Calculated properties

Within BEEF-vdW, ordered Ga0.5Al0.5BP2 (No. 8) is found to have a computed Eg^dir of 1.140 eV. Within PBEsol, Cs2BaI4 (No. 12) is found to have a formation enthalpy of -1.83 eV atom⁻¹. A neutral F monovacancy (V_F) (3-fold site) in CaAg2GeF8 (No. 65) (24-atom cell) was studied in r2SCAN, where its average displacement of first-nearest-neighbor atoms away from the defect site equals -0.392 Å and its largest host-atom relaxation distance equals 0.677 Å. Within vdW-DF2, Ag at the Mg position (Ag_Mg) in Ba2MgAl2As4 (No. 2) (1 in 4) (remark: doubtful: it includes the strain energy of another functional's geometry) is found to have a substitutional energy of 1.51 eV. PtPdS4 (No. 12) was studied in LDA, where its mh* (harmonic average over directions) equals 1.669 m₀. a (110)-oriented TaNbNi surface (No. 69) (4.2 Å film) was studied in HSE12s, where its DOS within ~0.2 eV of EF equals 0.958 states/eV per atom. Zn at the Pt position (Zn_Pt) in Ru2PtCuAl2 (No. 123) (1 in 4) was studied in PBEsol, where its substitutional energy equals 1.60 eV. Mg12CSe11 (No. 1) (close pair) was studied in HSE06 (remark: doubtful), where its computed widest band gap in the vicinity of the Fermi level equals 1.768 eV. Within PBEsol, the (11-20) surface of ScSe (P-6m2) (9.0 Å film) is found to have an E_surf of 0.99 J/m². Within PET-MAD-S 1.6 (machine-learned potential), CaAg4P2 (No. 136) is found to have a volume per atom of 18.8 Å^3/atom. Within HSE12s, a (100)-oriented Ta5Co surface (No. 12) (9.6 Å film) (remark: doubtful: it includes the strain energy of another functional's geometry) is found to have an E_surf of 1.79 J/m². The (100) surface of LaRu2GeN (Cmcm) (3.9 Å film) was studied in r2SCAN, where its mean nearest-neighbour distance equals 2.131 Å, its film thickness (nucleus to nucleus) equals 2.493 Å and its shortest interatomic distance d_min equals 1.830 Å. Within r2SCAN, a (110)-oriented YScAuAg surface (No. 99) (9.7 Å film) is found to have an E_surf of 1.13 J/m². Within r²SCAN+rVV10, a neutral Co-on-Ni antisite (Co_Ni) in Co2PtNiAl4 (No. 166) (32-atom cell) is found to have a DOS within ~0.4 eV of EF of 0.247 states/eV per atom, a DOS spin polarization near EF of 32.37 %, a net spin magnetic moment per cell of 9.412 μ_B and a maximum site-projected spin moment of 1.199 μ_B. 1T-HfSe2 was studied in optPBE-vdW, where its volume per atom equals 26.3 Å^3/atom. Within r2SCAN, ordered GaP0.5As0.5 (No. 123) is found to have a DOS within ~0.4 eV of EF of 0.476 states/eV per atom, a Hill shear modulus of 30.34 GPa, an isotropic Young's modulus in the Voigt–Reuss–Hill (VRH) scheme of 81.72 GPa, a C11 of 123.6 GPa, a C12 of 79.38 GPa and a C13 of 58.18 GPa.